Calculations on the band of the O-H stretch of OH bonded to two Al (the higher in wavenumber of 2 such; 3 modes per cell) at the reacting site before the step O-H* + SiCl4 → O-SiCl3* + HCl on hydroxyl-covered (0001) face of alpha-Al2O3 with 15.3 bridged OH groups/nm² (in-plane cell area of 1.4 nm²) with r2SCAN+rVV10 (remark: not checked against measurements) yield an integrated IR absorption intensity per cell, polarised along the surface normal of 37 km/mol. Calculations on the second transition state in the aqueous cleavage of the Si-O bond of Si(CH2CH2CF3)(OH)2-OSiH3 (a cluster model of a low-k film or a silane's monolayer) by F⁻ (3 further explicit waters, etchant at 1 mol/L, associative path; at this point: Si-O breaks) with ωB97M-V/SMD//B3LYP-D4 yield a Wiberg index of the scissile Si–O bond to the leaving group of 0.22, a q_IAO(central Si) of 1.85 e and a partial charge on the leaving oxygen from intrinsic atomic orbital analysis of -1.04 e.